Calculated properties

According to hybrid DFT (HSE06), a nearest-neighbor Ge(Si)–Au(Si) pair in Si (q = 0, S = 3/2, approximately C_3v symmetry) (remark: the ground state is unsure) has a combined contribution of all gold atoms to the net spin magnetisation of 0.53 electrons, a combined contribution of all germanium atoms to the net spin magnetisation of 0.30 electrons and a combined contribution of all silicon atoms to the net spin magnetisation of 2.17 electrons.